DFT results

Fr2Na3Br5 [C2/m], (100) surface, 13.2 Å film / r²SCAN / surface energy σ 0.22 J/m2